Simulation summary

| compound | symmetry | system | functional | ionization potential [eV] |
|---|---|---|---|---|
| S$_3$ScSi(0001) slab | P$\bar{3}$1m | - | r2SCAN+rVV10 | 6.51 |
| AlInO$_3$(10$\bar{1}$0) slab | P6$_3$/mmc | - | r2SCAN meta-GGA | 5.75 |
| LS2(010) slab | Imm2 | - | r2SCAN meta-GGA | 5.68 |
| scandium sesquisulfide(10$\bar{1}$0) slab | P6$_3$/m | - | r2SCAN meta-GGA | 5.80 |
| Ba2LaAs2Br | P-3m1 | (0001) surface | r2SCAN meta-GGA | 4.13 |
| CaNiO$_3$(130) slab | Cmcm | nonmagnetic calculation | r2SCAN meta-GGA | 4.54 |
| Ca$_4$O$_{19}$Ta$_6$(100) slab | I23 | - | r2SCAN meta-GGA | 7.08 |
| barium metaniobate(100) slab | Pbam | - | r2SCAN+rVV10 | 6.19 |
| potassium hexafluoroplumbate(IV) | P$\bar{3}$m1 | (01$\bar{1}$1)-oriented surface | r2SCAN meta-GGA | 9.28 |
| Ca$_2$F$_2$O$_2$(001) slab | C2/m | - | r2SCAN+rVV10 | 5.52 |
| AcGaO$_6$SrTi(110) slab | F$\bar{4}$3m | - | r2SCAN meta-GGA | 6.33 |
| α-stannous tungstate(010) slab | - | - | r2SCAN+U | 5.25 |
| MnN$_2$Sc(111) slab | C2/m | - | r2SCAN meta-GGA | 3.66 |
| N$_4$P$_2$Zn(11$\bar{2}$0) slab | R$\bar{3}$ | - | r2SCAN meta-GGA | 5.55 |
| Ag$_3$In$_2$S$_6$Tl(001) slab | C222 | - | r2SCAN+rVV10 | 5.08 |
| F$_2$N$_3$Ru(001) slab | C2/m | - | r2SCAN+rVV10 | 5.86 |